r2SCAN gives KAgRbIrH6 (space group F-43m, #216) a mean electron effective mass of 0.74 electron masses.